Calculated properties

formula, symmetry, case, theory, remark, result, measured
hafnium tungsten nitride (Hf4WN4), I4/m, (100) in-plane biaxial strain of +2.4%, r²SCAN, doubtful, strain energy Es 21.70 meV per atom, -
SrTiAs2O8, C2/c, -, GGA-PBEsol, doubtful, orientationally averaged effective hole mass (harmonic average) 5.653 m_0, -
intermetallic Ni4Sn, R-3m, with the lattice vectors of Cu4Sn, HSE, doubtful: the cell isn't fully relaxed, calculated band-gap energy 0.0 eV, -
Pd3Ni3Ag2AuSn6, R3, "+2% biaxial strain in the (10-10) plane, other dimensions held", PET-OMAD-S (machine-learned potential), -, strain energy Es 10.79 meV per atom; avg. in-plane stress (+ = tension) 4.643 GPa, -
K2AgAuTe2, C2/m, -, GGA-PBEsol, without LO-TO splitting, top zone-centre optical mode 209 cm⁻¹, -
MgV2O4, R3m, -, SCAN+rVV10, not the ground state; doubtful: the gap is so narrow that the bands may be crossed or inverted, calculated band-gap energy 0.1 eV, -
tin germanide (SnGe5), P21/m, (001) in-plane biaxial strain of +1%, r²SCAN, -, volume per atom 25 Å³ per atom, -
lanthanum ruthenium osmium silicide (LaRuOsSi2), I-4m2, -, r²SCAN, -, volume per atom 18 Å³ per atom, -
gadolinium gold aluminum germanide (GdAuAl4Ge2), R-3m, -, PBEsol+SOC, -, magnetization M 0.9 μ_B/atom, -
wurtzite ZnSe, P63mc, -, PET-MAD-S 1.6 (machine-learned potential), -, formation energy -0.9 eV/atom, "ZnSe (stilleite, F-43m): formation enthalpy = -163 kJ/mol"
intermetallic CoPd5, Cmmm, at 7.5 GPa, optB88-vdW+SOC, -, magnetization M 0.6 μ_B/atom, -
GaBPAs, R3m, +1.2% biaxial strain in the (0001) plane, evGW0@r2SCAN, -, calculated minimum direct energy gap 1.993 eV, -